Computed values

According to TPSS, rhombohedral ordered AlAs0.5Sb0.5 (R3m) has a calculated band gap of 0.85 eV.

At the revPBE level, tetragonal PdFe2CoNi8 (P4/mmm) (remark: doubtful: it includes the strain energy of another functional's geometry) shows a formation energy of -0.04 eV/atom.

According to PET-OMat-S (machine-learned potential), rhombohedral Al2NP (R3m) (+0.8% uniaxial deformation along [1-100]) has an energy relative to the unstrained cell of 0.482 meV/atom and a uniaxial stress, positive in tension of 1.202 GPa.

At the SevenNet-0 (machine-learned potential) level, tetragonal ordered SnS0.5Se0.5 (P4/mmm) (-0.8% uniaxial deformation along [100]) (remark: without LO-TO splitting) shows a highest zone-center phonon of 69 cm-1.

According to PET-OMat-S (machine-learned potential), Cu3Au-type PtNi3 has a formation energy of -0.07 eV/atom.

According to r²SCAN, tetragonal ordered Cd0.25Zn0.75O (P-4m2) has a lattice constant a of 3.295 Å, a lattice constant c of 9.500 Å, a density of 5.999 g/cm³ and a mean distance to the nearest neighbour of 2.007 Å.

According to GLLB-SC, natroxalate (NaCO2) (-1% uniaxial deformation along [010]) (remark: doubtful: the differences between the cells may be largely numerical noise or rounding) has an electron effective mass of 4.28 m_e.

According to r2SCAN+D3(BJ), monoclinic bismuth(I) bromide (BiBr) (C2/m) has a volume of 35.1 Å³/atom.